Simulation summary

formula, space group, method, remark, result
TiPtAu, P4/nmm, HSE06 hybrid DFT, -, density of states within about 0.2 eV of the Fermi level 0.282 states/eV per atom
cubic intermetallic LaAl3, Pm-3m, SG4, doubtful, density of states within about 0.2 eV of the Fermi level 0.451 states/eV per atom; mean Fermi velocity 6.036 10⁵ m/s
cubic intermetallic Nb3Pd, Pm-3n, WC, -, density of states within about 0.2 eV of the Fermi level 1.199 states/eV per atom
cubic intermetallic Ir3Rh, Pm-3m, HSE06 hybrid DFT, -, density of states within about 0.2 eV of the Fermi level 0.802 states/eV per atom
tetragonal ordered Cd0.5Hg0.5Se, P4/mmm, HSEsol, -, density of states within about 0.2 eV of the Fermi level 0.245 states/eV per atom; mean Fermi velocity 5.791 10⁵ m/s
tetragonal scandium oxide (Sc2O), I4_1/amd, HSE06 hybrid DFT, -, density of states within about 0.2 eV of the Fermi level 0.297 states/eV per atom
orthorhombic intermetallic Ti3In5, Pmmm, AM05, -, density of states within about 0.2 eV of the Fermi level 0.652 states/eV per atom
tetragonal intermetallic Nb3IrNi2, P4/mmm, r2SCAN meta-GGA, -, density of states within about 0.2 eV of the Fermi level 0.892 states/eV per atom